Task: estimate the HSE06 on r2SCAN geometries result for an O atom (bonded to 1 In and 3 Zn; 3.85 Å from the defect) at interstitial H (charge +1; as a hydroxyl; nearest metals Ga at 2.4 Å, Ga at 2.5 Å, In at 2.7 Å, Ga at 2.8 Å and In at 3.5 Å) in low-density a-InGaZnO4 (ρ = 5.53 g/cm³) (remark: such values missed their lab check; a learned potential made the glass).
Answer: ¹⁷O quadrupolar coupling constant C_Q -2.55 MHz